Crystal & Functional & log10(k$_f$/s⁻¹) at 200 °C & log10(k$_f$/s⁻¹) at 300 °C & log10(k$_f$/s⁻¹) at 400 °C & log10 of the reverse rate constant in s⁻¹ at 300 °C, per site at unit coverages \\
\hline
the reaction Hf(cyclo[CCHCHCHCH])(NH)Cl* → Hf(cyclo[CCHCHCHCH])(NH)* + Cl* on Hf/N-terminated HfN(100) & harmonic transition-state theory on RPBE//rev-vdW-DF2 & 3.5 & 5.2 & 6.3 & 7.0 \\